{"compound": "tetragonal HfAu2", "space_group": "No. 139", "method": "PET-OMAD-S (machine-learned potential)", "bulk modulus B0 [GPa]": 164}